{"formula": "an O vacancy holding one H in amorphous InGaZnO4", "case": "charge 0, with H bonded to Zn at 1.78 Å, In at 1.92 Å, and 2.59 Å from the nearest O", "xc": "r²SCAN", "remark": "a learned potential made the glass", "Bader charge of H [e]": -0.47}